Simulation summary

Crystal & Case & Theory & Remark & Result \\
\hline
CHC(O)NC adsorbed on the Ru(10-15) surface & - & r2SCAN+rVV10//rev-vdW-DF2 & the same calculation in rev-vdW-DF2 missed its lab check & formation energy (against CH4(g), NH3(g), H2O(g) and H2(g)) 4.18 eV \\
interstitial H near the interface of amorphous Al2O3 on amorphous InGa3Zn2O8 & 1.4 Å into the amorphous InGa3Zn2O8 from interface 2, bonded to 1 O at charge +1, bonded to 2 Ga at charge -1, Fermi level at the VBM of amorphous InGa3Zn2O8, against H2 molecules & hybrid DFT (HSE06) & one site in one model; not checked against measurements & formation energy (charge +1) -2.93 eV; formation energy (charge 0) 2.45 eV; formation energy (charge -1) 4.41 eV \\
interstitial O2 molecule in 1:3:6 amorphous In-Ga-Zn oxide (ratio In:Ga:Zn) & vs. gas-phase O2, Fermi level set to the CB edge, site by a void, relaxed structure for q = 0: triplet O2, zero metal coordination on each O & hybrid DFT (HSE06) & a learned potential made the glass; not checked against measurements, and a related check on crystals missed; without dispersion; one site in one model & formation energy (charge 0) 0.57 eV; formation energy (charge -1) 0.15 eV; formation energy (charge -2) -0.42 eV \\
CH3CCCCH3 adsorbed on Mo(110) & - & optB88-vdW//rev-vdW-DF2 & the same calculation in rev-vdW-DF2 missed its lab check & formation energy (against CH4(g) and H2(g)) 3.04 eV \\
Al/Sc-terminated Al3Sc(111) surface with adsorbed Al(CH3CH(CH2)CH3)3Br & - & rev-vdW-DF2 & this method missed its lab check & formation energy (against Al(s), HBr(g), CH4(g) and H2(g)) 4.73 eV \\
an O vacancy near the interface of orthorhombic Hf0.5Zr0.5O2(100) on amorphous SiO2 & 3.0 Å into the orthorhombic Hf0.5Zr0.5O2 from interface 1, at a site bonded to 2 Hf + 2 Zr, Fermi level at the VBM of orthorhombic Hf0.5Zr0.5O2, against O2 molecules & HISS & one site in one model; not checked against measurements & formation energy (charge +1) 1.85 eV; formation energy (charge 0) 6.69 eV; formation energy (charge -1) 12.50 eV; formation energy (charge -2) 18.58 eV \\
adsorbed cyclic CH2CH2CH2CH2CH on the Si-terminated RhSi(011) surface (MnP structure type, lattice parameters b < a < c) & - & optB88-vdW//rev-vdW-DF2 & the same calculation in rev-vdW-DF2 missed its lab check & formation energy (against CH4(g) and H2(g)) 2.86 eV \\
fluorine interstitial (F_i) in a-In-Ga-Zn-O with In:Ga:Zn = 3:1:2 & fluoride site in the -1 state, F–cation distances 1.94 Å (Zn) and 2.18 Å (In), EF at the CB edge, ref. ½F2 & HSE06 (relaxed in HSE06) & a learned potential made the glass; not checked against measurements; one site in one model & formation energy (charge -1) -2.89 eV \\
CH3C adsorbed on the Ir(211) surface & - & r2SCAN+rVV10//rev-vdW-DF2 & the same calculation in rev-vdW-DF2 missed its lab check & formation energy (against CH4(g) and H2(g)) 0.80 eV \\
adsorbed Mo(NH2)Br3 on β-phase Mo2N(001) with a mixed Mo–N termination & - & rev-vdW-DF2 & this method missed its lab check & formation energy (against Mo(s), HBr(g), NH3(g) and H2(g)) -6.23 eV \\
fluorine interstitial (F_i) in a-In-Ga-Zn-O with In:Ga:Zn = 4:1:1 & site where it relaxes to a fluoride ion in the -1 charge state, d(F–In) = 2.08, 2.15, 2.26 Å, EF = EC, μ_F = ½E(F2) & DFT (r2SCAN) & a learned potential made the glass; not checked against measurements; one site in one model & formation energy (charge -1) -2.78 eV \\
cyclo[C(O)CHCHCHCHCHCHCH] adsorbed on Cu(111) & - & rev-vdW-DF2 & this method missed its lab check & formation energy (against H2O(g), CH4(g) and H2(g)) 9.73 eV \\
Al(N(CH3)2)2Cp adsorbed on Al-terminated θ-CuAl2(001) & - & rev-vdW-DF2 & this method missed its lab check & formation energy (against Al(N(CH3)2)2Cp(g)) -2.61 eV; formation energy (against Al(s), CH4(g), NH3(g) and H2(g)) 6.62 eV \\
N on O's site in amorphous In-Zn oxide (In:Zn = 1:3) & at an O site originally bonded to Zn at 1.93 Å, Zn at 2.02 Å, Zn at 2.03 Å, In at 2.11 Å, Fermi level at the conduction band minimum, against ½N2 and ½O2 & HISS & a learned potential made the glass; not checked against measurements, and a related check on crystals missed; one site in one model & formation energy (charge +1) 5.75 eV; formation energy (charge -1) 3.42 eV \\
CCHCHCHC adsorbed on the O-precovered (8.5 nm⁻²), Al/Ni-terminated NiAl(110) surface & slab area 0.94 × 10⁻¹⁴ cm² per cell & RPBE//rev-vdW-DF2 & the same calculation in rev-vdW-DF2 missed its lab check on clean surfaces; the layer rearranges into a higher form than its reference, and a lower one may exist & formation energy (against CH4(g) and H2(g)) 8.42 eV; change in adsorption energy from the clean surface (positive if weaker) 0.64 eV \\
chlorine incorporated in place of oxygen in an amorphous oxide of In, Ga and Zn in the atomic ratio 1:4:1 & at an O site with original bond lengths of 1.83 and 1.87 Å (Ga–O) and 2.25 Å (In–O), EF at the CBM, relative to ½Cl2 and ½O2 & DFT (r2SCAN) & a learned potential made the glass; not checked against measurements; one site in one model & formation energy (charge +1) 1.68 eV; formation energy (charge -1) 3.18 eV \\